Simulation summary

Formula  Space group  Functional  Remark  Result
Li2CdCl4  Fd-3m  SevenNet-l3i5 (machine-learned potential)  -  Hill shear modulus 10.77 GPa; Hill Young's modulus EH 28.80 GPa; stiffness matrix element C11 36.66 GPa; stiffness matrix element C12 25.88 GPa; stiffness matrix element C44 17.07 GPa; maximum zone-centre vibrational frequency of the computational cell 299.1 cm⁻¹
Co4HfZrSi4  Cmmm  SevenNet-0 (machine-learned potential)  -  Hill shear modulus 55.54 GPa; Hill Young's modulus EH 150.6 GPa
Sn3PbSe2Te2  I4/mmm  LDA  doubtful  Hill shear modulus 30.26 GPa; Hill Young's modulus EH 76.12 GPa; Poisson's ratio (Hill) 0.258; vL (polycrystal) 3.602 km/s; polycrystalline transverse sound velocity 2.057 km/s; θD^el 223.2 K
Nb8Ni2SnSi  P422  SevenNet-0 (machine-learned potential)  -  Hill shear modulus 35.55 GPa; Hill Young's modulus EH 100.5 GPa; maximum zone-centre vibrational frequency of the computational cell 341.5 cm⁻¹; mixing enthalpy with respect to P4/mcc Nb4NiSi and P4/mcc Nb4NiSn 16.78 meV atom⁻¹; Poisson's ratio (Hill) 0.414; vL (polycrystal) 5.441 km/s
Sr4MgZnB4O12  C2/m  PBE  -  Hill shear modulus 46.93 GPa; Hill Young's modulus EH 120.9 GPa; maximum zone-centre vibrational frequency of the computational cell 1303 cm⁻¹; mixing enthalpy with respect to C2/m Sr2MgB2O6 and C2/m Sr2ZnB2O6 1.125 meV atom⁻¹; Poisson's ratio (Hill) 0.288; vL (polycrystal) 6.039 km/s
rock-salt InN  Fm-3m  MS2  -  Hill shear modulus 97.86 GPa; Hill Young's modulus EH 245.6 GPa; stiffness matrix element C11 268.5 GPa; stiffness matrix element C12 116.5 GPa; stiffness matrix element C44 115.9 GPa; Poisson's ratio (Hill) 0.255
antiperovskite Ca3SnO  Pm-3m  MACE-MPA-0 (machine-learned potential)  -  Hill shear modulus 44.41 GPa; Hill Young's modulus EH 107.2 GPa; stiffness matrix element C11 105.8 GPa; stiffness matrix element C12 38.39 GPa; stiffness matrix element C44 53.42 GPa; Poisson's ratio (Hill) 0.206
In2Ga3As5  C2  PET-OMat-S (machine-learned potential)  -  Hill shear modulus 30.92 GPa; Hill Young's modulus EH 77.92 GPa; Poisson's ratio (Hill) 0.260; calculated Vickers hardness (empirical relation) 4.669 GPa; vL (polycrystal) 4.285 km/s; polycrystalline transverse sound velocity 2.440 km/s
Hg4ZnS5  R3m  Stillinger-Weber (force field)  -  Hill shear modulus 26.19 GPa; Hill Young's modulus EH 70.54 GPa; stiffness matrix element C11 115.3 GPa; stiffness matrix element C12 58.33 GPa; stiffness matrix element C13 55.82 GPa; stiffness matrix element C33 119.7 GPa
Na3WMo2O6  C2/m  PBE  -  Hill shear modulus 89.91 GPa; Hill Young's modulus EH 224.5 GPa
InGaO3  R32  MACE-MPA-0 (machine-learned potential)  -  Hill shear modulus 71.91 GPa; Hill Young's modulus EH 189.5 GPa; stiffness matrix element C11 293.0 GPa; stiffness matrix element C12 147.7 GPa; stiffness matrix element C13 109.0 GPa; stiffness matrix element C33 254.1 GPa
Hf2VC3  C2/m  PET-OMat-S (machine-learned potential)  -  Hill shear modulus 169.4 GPa; Hill Young's modulus EH 412.7 GPa
Ta3Nb4W  Pmmm  PET-OMat-S (machine-learned potential)  -  Hill shear modulus 24.38 GPa; Hill Young's modulus EH 70.07 GPa; maximum zone-centre vibrational frequency of the computational cell 202.9 cm⁻¹; mixing enthalpy with respect to Pmmm Ta3W5 and Pmmm Ta3Nb5 18.12 meV atom⁻¹; Poisson's ratio (Hill) 0.437; vL (polycrystal) 4.147 km/s
zinc-blende SiGe  F-43m  PBEsol  -  Hill shear modulus 56.22 GPa; Hill Young's modulus EH 137.0 GPa; enthalpy of mixing ΔH_mix with respect to pure Fd-3m silicon and Fd-3m germanium 26.44 meV atom⁻¹; Poisson's ratio (Hill) 0.219; vL (polycrystal) 6.334 km/s; polycrystalline transverse sound velocity 3.801 km/s
Nb4C4N  Cm  PET-OMAD-S (machine-learned potential)  -  Hill shear modulus 167.7 GPa; Hill Young's modulus EH 407.7 GPa; maximum zone-centre vibrational frequency of the computational cell 699.8 cm⁻¹; mixing enthalpy with respect to I4/m Nb4N5 and I4/m Nb4C5 1.177 meV atom⁻¹
Si3Ge  P-4m2  PBEsol  -  Hill shear modulus 59.05 GPa; Hill Young's modulus EH 144.6 GPa; enthalpy of mixing ΔH_mix with respect to pure Fd-3m silicon and Fd-3m germanium 9.242 meV atom⁻¹; Poisson's ratio (Hill) 0.225; vL (polycrystal) 7.256 km/s; polycrystalline transverse sound velocity 4.325 km/s
AlInGa4P4As2  Cm  GFN1-xTB (tight binding)  -  Hill shear modulus 33.97 GPa; Hill Young's modulus EH 87.37 GPa; maximum zone-centre vibrational frequency of the computational cell 387.7 cm⁻¹; mixing enthalpy with respect to Imm2 InGa2P2As and Imm2 AlGa2P2As -28.57 meV atom⁻¹
Bi3Fe2NiS8  R3m  PET-OMat-S (machine-learned potential)  -  Hill shear modulus 22.04 GPa; Hill Young's modulus EH 58.53 GPa; maximum zone-centre vibrational frequency of the computational cell 306.1 cm⁻¹; mixing enthalpy with respect to R-3m Bi3Fe3S8 and R-3m Bi3Ni3S8 -1.503 meV atom⁻¹
MgFeF4  Cmmm  PBEsol  -  Hill shear modulus 35.07 GPa; Hill Young's modulus EH 94.74 GPa; largest single-site spin moment (m_max) 3.668 Bohr magnetons
CoNiGeSi  Pmm2  PET-OMat-S (machine-learned potential)  doubtful: it relaxed to a cell whose proportions differ from the given one's by over 8%  Hill shear modulus 46.95 GPa; Hill Young's modulus EH 128.6 GPa; Poisson's ratio (Hill) 0.370; vL (polycrystal) 5.550 km/s; polycrystalline transverse sound velocity 2.522 km/s; θD^el 366.9 K
In4AlGa3O12  R3  MACE-MPA-0 (machine-learned potential)  -  Hill shear modulus 76.29 GPa; Hill Young's modulus EH 198.4 GPa; maximum zone-centre vibrational frequency of the computational cell 622.1 cm⁻¹; Poisson's ratio (Hill) 0.300; vL (polycrystal) 6.377 km/s; polycrystalline transverse sound velocity 3.408 km/s
Cd2Al4Se5S3  Cm  PET-MAD-S 1.6 (machine-learned potential)  -  Hill shear modulus 30.65 GPa; Hill Young's modulus EH 81.25 GPa; maximum zone-centre vibrational frequency of the computational cell 394.5 cm⁻¹; mixing enthalpy with respect to I41/amd CdAl2S4 and I41/amd CdAl2Se4 12.31 meV atom⁻¹; Poisson's ratio (Hill) 0.325; vL (polycrystal) 5.108 km/s
RuCuAl4  P4/mmm  PET-OMAD-S (machine-learned potential)  -  Hill shear modulus 38.73 GPa; Hill Young's modulus EH 103.4 GPa; stiffness matrix element C11 152.1 GPa; stiffness matrix element C12 78.19 GPa; stiffness matrix element C13 81.98 GPa; stiffness matrix element C33 150.0 GPa
Si4Sn3Ge  Pm  PET-MAD-S 1.6 (machine-learned potential)  -  Hill shear modulus 33.05 GPa; Hill Young's modulus EH 84.08 GPa; maximum zone-centre vibrational frequency of the computational cell 467.2 cm⁻¹; mixing enthalpy with respect to R-3m SiSn and R-3m SiGe 26.62 meV atom⁻¹; Poisson's ratio (Hill) 0.272; calculated Vickers hardness (empirical relation) 4.991 GPa